compound; symmetry; system; method; remark; result; experiment
InBN2; P3m1; -; RPA@r2SCAN; doubtful: it includes the strain energy of another functional's geometry; formation energy from the elements 0.12 eV per atom; -
Ti2TaCo; Ama2; -; r²SCAN; -; mean density of states in a window of roughly ±0.2 eV centred on EF 1.104 states/eV per atom; -
Co2Pt5Ni3; C2/m; +1.6% biaxial strain in the (001) plane; PET-OMat-S (machine-learned potential); -; volume 13.6 A^3/atom; -
calcite-type manganous carbonate; -; +2% uniaxial strain along [0001], other dimensions held; LDA; -; largest atomic spin magnetic moment 4.522 Bohr magnetons; unstrained MnCO3 (calcite, R-3c): ordered moment 5 μB (for Mn)
VWO4; I4_1md; -; r²SCAN; -; volume 10.5 A^3/atom; -
W3Ti3CN5; P3m1; -; PET-OMat-S (machine-learned potential); -; formation energy from the elements -0.78 eV per atom; -
Zn3Rh2Y; P6/mmm; -; OFR2; doubtful: it includes the strain energy of another functional's geometry; formation energy from the elements -0.54 eV per atom; -
In8P7As; Fmm2; -; HSE; doubtful: it includes the strain energy of another functional's geometry; formation energy from the elements -0.33 eV per atom; -
ZnNbNO; P4/nmm; -; BEEF-vdW; -; calculated band gap Eg 0.00 eV; -
GaIn5Sb5As; P3m1; -0.75% biaxial strain in the (0001) plane; PET-OMAD-S+D3(BJ) (machine-learned potential); -; volume 31.1 A^3/atom; -
ReCrV8; C2/m; -; HSE; doubtful: it relaxed to a cell whose proportions differ from the given one's by over 8%; volume 13.0 A^3/atom; -
HfTi3O; Pm-3m; -; r2SCAN+SOC; -; mean density of states in a window of roughly ±0.2 eV centred on EF 0.673 states/eV per atom; -